When Au6Ag5In [Immm] is calculated with r²SCAN, the E_form is -0.10 eV/atom.
When ScRhAu2 [I-4m2] is calculated with PET-OMat-S (machine-learned potential), the E_form is -0.65 eV/atom.
When CrFe5Al4 [P4/mmm] is calculated with GGA-PBEsol, the E_form is -0.29 eV/atom.
When Co2PtCu4 [P1] is calculated with GGA-PBEsol, the E_form is 0.05 eV/atom.
When Al5PNAsSb2 [Cm] is calculated with GGA-PBEsol, the E_form is -0.32 eV/atom.
We ran vdW-DF-cx on Ag7Sn3 [C2/m] (remark: doubtful: it includes the strain energy of another functional's geometry) and found that its E_form is -0.02 eV/atom.
We ran r²SCAN on Rb3TaSe3Te [Cmc21] and found that its E_form is -1.25 eV/atom.
We ran DFT-LDA on CsAgO [I4/mmm] and found that its E_form is -0.89 eV/atom.
We ran revTPSS on Cd2SPo [I-42d] (remark: doubtful: it includes the strain energy of another functional's geometry) and found that its E_form is -0.33 eV/atom.
When ordered Mg0.25Cd0.75Se0.25Te0.75 [P3m1] is calculated with DFT-LDA (remark: doubtful: it includes the strain energy of another functional's geometry), the E_form is -0.45 eV/atom.
When WAl [Fd-3m] is calculated with HSE (remark: doubtful: it includes the strain energy of another functional's geometry), the E_form is -0.05 eV/atom.
We ran r²SCAN on Cs4HBr3 [Cmmm] and found that its E_form is -1.63 eV/atom.
We ran DFT-LDA on RuTlF6 [R-3m] (remark: doubtful: it includes the strain energy of another functional's geometry) and found that its E_form is -2.06 eV/atom.
When GaB4As5 [Imm2] is calculated with LAK (remark: doubtful: it includes the strain energy of another functional's geometry), the E_form is -0.04 eV/atom.
When Ti3Cu2AgS8 [R-3m] is calculated with HSE, the E_form is -0.98 eV/atom.
We ran optPBE-vdW on Mo2WPt6Cu3 [Cmmm] and found that its E_form is -0.28 eV/atom.